{"formula": "Sr2CuO2ClBr", "sg": "I4mm", "case": "K substituting for Sr (site 1 of 2), 1 in 10", "xc": "r²SCAN", "lattice parameter along the a axis [Å]": 3.945, "lattice constant c [Å]": 16.98, "average distance from the dopant site to its 4 nearest neighbors [Å]": 2.839, "ΔV_atom/V_atom [%]": -0.144}
{"formula": "MnFe2Co8Ni", "sg": "Cmm2", "xc": "r²SCAN", "lattice parameter along the a axis [Å]": 3.548, "b-axis length [Å]": 10.73, "lattice constant c [Å]": 7.072}
{"formula": "tetragonal Fe3Pd5", "sg": "No. 123", "xc": "GGA-PBEsol", "lattice parameter along the a axis [Å]": 2.704, "lattice constant c [Å]": 14.85}
{"formula": "monoclinic Ca2LaNbO6", "sg": "No. 7", "case": "niobium-site hafnium (HfNb), site fraction 1/4", "xc": "r²SCAN", "lattice parameter along the a axis [Å]": 5.669, "b-axis length [Å]": 5.925, "lattice constant c [Å]": 9.942, "average distance from the dopant site to its 6 nearest neighbors [Å]": 2.079, "ΔV_atom/V_atom [%]": 0.950}
{"formula": "trigonal Ga3Al2BAs6", "sg": "No. 156", "case": "aluminum-site mercury (HgAl) (site 1 of 2), site fraction 1/6", "xc": "r²SCAN", "lattice parameter along the a axis [Å]": 3.924, "lattice constant c [Å]": 19.40, "average distance from the dopant site to its 4 nearest neighbors [Å]": 2.586, "ΔV_atom/V_atom [%]": 1.011}
{"formula": "tetragonal Sr2Ir4ZnSn3", "sg": "No. 115", "xc": "r²SCAN", "lattice parameter along the a axis [Å]": 4.429, "lattice constant c [Å]": 10.91}
{"formula": "Fe3Si", "sg": "Fm-3m", "case": "Ni substituting for Si, 1 in 8", "xc": "r²SCAN", "lattice parameter along the a axis [Å]": 5.635, "average distance from the dopant site to its 8 nearest neighbors [Å]": 2.441, "ΔV_atom/V_atom [%]": 0.751}
{"formula": "tetragonal V4Fe5Ga", "sg": "No. 123", "xc": "GGA-PBEsol", "lattice parameter along the a axis [Å]": 2.840, "lattice constant c [Å]": 14.14, "crystal density [g/cm³]": 8.045, "mean nearest-neighbour (NN) spacing [Å]": 2.440, "closest atom–atom distance [Å]": 2.402}
{"formula": "cubic Mn2CoAl", "sg": "No. 216", "case": "aluminum-site platinum (PtAl), site fraction 1/8", "xc": "r²SCAN", "lattice parameter along the a axis [Å]": 5.921, "average distance from the dopant site to its 8 nearest neighbors [Å]": 2.580, "ΔV_atom/V_atom [%]": 0.659}
{"formula": "Zr6FeGa2", "sg": "P-62m", "case": "Ge substituting for Ga, 1 in 6", "xc": "r²SCAN", "lattice parameter along the a axis [Å]": 7.817, "lattice constant c [Å]": 3.358, "average distance from the dopant site to its 11 nearest neighbors [Å]": 3.019, "ΔV_atom/V_atom [%]": -0.173}
{"formula": "rhombohedral Nb6Al7", "sg": "No. 166", "xc": "r²SCAN", "lattice parameter along the a axis [Å]": 5.167, "lattice constant c [Å]": 27.44}
{"formula": "rhombohedral Mg2Zn3SSe4", "sg": "No. 160", "xc": "r²SCAN", "lattice parameter along the a axis [Å]": 4.035, "lattice constant c [Å]": 49.81, "crystal density [g/cm³]": 4.203, "mean nearest-neighbour (NN) spacing [Å]": 2.447, "closest atom–atom distance [Å]": 2.333}
{"formula": "orthorhombic Mo2BC (molybdenum boron carbide)", "sg": "No. 63", "xc": "r²SCAN", "lattice parameter along the a axis [Å]": 3.096, "b-axis length [Å]": 17.41, "lattice constant c [Å]": 3.066}
{"formula": "Cu3Au-type PdCu3", "xc": "r²SCAN", "lattice parameter along the a axis [Å]": 3.672, "measured": "a = 3.65 Å (L1_2)"}
{"formula": "CaAl2O4", "sg": "P21/m", "case": "Ag substituting for Ca, 1 in 4", "xc": "HSE", "lattice parameter along the a axis [Å]": 5.559, "b-axis length [Å]": 3.761, "lattice constant c [Å]": 7.077, "ΔV_atom/V_atom [%]": 0.516}
{"formula": "tetragonal Fe6Co3PtNi2", "sg": "No. 123", "xc": "GGA-PBEsol", "lattice parameter along the a axis [Å]": 2.646, "lattice constant c [Å]": 19.50}
{"formula": "trigonal BaCaZn2Ga2", "sg": "No. 164", "case": "gallium-site aluminum (AlGa), site fraction 1/8", "xc": "r²SCAN", "lattice parameter along the a axis [Å]": 4.587, "lattice constant c [Å]": 8.019, "average distance from the dopant site to its 3 nearest neighbors [Å]": 2.649, "ΔV_atom/V_atom [%]": 0.500}
{"formula": "PdNi5Se8", "sg": "I-4m2", "xc": "r²SCAN", "lattice parameter along the a axis [Å]": 7.102, "lattice constant c [Å]": 10.04}
{"formula": "tetragonal Ti2Pt9Pd", "sg": "No. 123", "case": "platinum-site silver (AgPt) (site 2 of 4), site fraction 1/18", "xc": "r²SCAN", "lattice parameter along the a axis [Å]": 3.919, "lattice constant c [Å]": 11.87, "average distance from the dopant site to its 12 nearest neighbors [Å]": 2.812, "ΔV_atom/V_atom [%]": 0.608}
{"formula": "tetragonal Li2CuAsS4", "sg": "No. 121", "case": "sulfur-site chlorine (ClS), site fraction 1/20", "xc": "HSE", "lattice parameter along the a axis [Å]": 5.333, "lattice constant c [Å]": 11.09, "average distance from the dopant site to its 4 nearest neighbors [Å]": 2.486, "ΔV_atom/V_atom [%]": 1.481}
{"formula": "trigonal KFeMo2O8", "sg": "No. 164", "xc": "HSE", "lattice parameter along the a axis [Å]": 5.686, "lattice constant c [Å]": 7.267, "crystal density [g/cm³]": 3.385, "mean nearest-neighbour (NN) spacing [Å]": 1.862, "closest atom–atom distance [Å]": 1.705, "measured": "KFeMo2O8 (P-3c1): density = 3.36 g/cm³ (directly measured density)"}
{"formula": "triclinic Li3IrO4", "sg": "No. 2", "case": "lithium-site sodium (NaLi) (site 1 of 2), site fraction 1/18", "xc": "r²SCAN", "lattice parameter along the a axis [Å]": 3.074, "b-axis length [Å]": 5.052, "lattice constant c [Å]": 5.053, "average distance from the dopant site to its 6 nearest neighbors [Å]": 2.210, "ΔV_atom/V_atom [%]": 2.092}
{"formula": "Zr5Pb3", "sg": "P63/mcm", "case": "Ti substituting for Zr (8-fold site), 1 in 20", "xc": "r²SCAN", "lattice parameter along the a axis [Å]": 8.601, "lattice constant c [Å]": 5.846, "average distance from the dopant site to its 8 nearest neighbors [Å]": 2.957, "ΔV_atom/V_atom [%]": -0.916}
{"formula": "tetragonal Zr4NbC5", "sg": "No. 139", "case": "niobium-site tungsten (WNb), site fraction 1/5", "xc": "r²SCAN", "lattice parameter along the a axis [Å]": 3.296, "lattice constant c [Å]": 23.24, "average distance from the dopant site to its 6 nearest neighbors [Å]": 2.259, "ΔV_atom/V_atom [%]": -0.406}